First-principles data

ordered Ge0.75Si0.25 [#25], (010) surface plane, 19.5 Å layer with hydrogen surface passivation by LDA → ionization potential 3.73 eV
Na2Cu2ZrS4 [C2/m], (010) surface, 7.4 Å film by AM05 → ionization potential 4.72 eV
Ag2BaSiSe2Te2 [#5], (100) surface plane, 14.7 Å thin film by HSE (remark: doubtful: the cells may differ in a second way, such as a distortion that only some of them made, so their differences needn't come from the stated change) → ionization potential 5.57 eV
HfNAt, P at the N position in a sheet, 1 out of 8 by LDA (remark: doubtful) → ionization potential 5.22 eV
InKGe2O6 [#15], (001) surface plane, 5.4 Å thin film by LDA → ionization potential 6.11 eV
Ti3Ba2Se8 [#12], (110) surface plane, 19.8 Å thin film by LDA → ionization potential 4.71 eV
ordered Cd0.4Hg0.4Zn0.2S [#119], (100) surface plane, 6.1 Å thin film by r²SCAN → ionization potential 5.86 eV
ordered Ga0.6Al0.4Sb [#5], (100) surface plane, 4.8 Å thin film by SOGGA → ionization potential 4.39 eV
CaBiS2Br [C2/m], (110) surface, 7.7 Å film by HSE → ionization potential 6.60 eV
CsNaPo [P4/nmm], (100) surface, 10.7 Å film by TASK → ionization potential 3.48 eV
M-type gadolinium orthotantalate, (010) surface plane, 11.0 Å thin film by HSE → ionization potential 8.05 eV
PtTe [#131], (101) surface plane, 13.6 Å thin film by r²SCAN → ionization potential 4.94 eV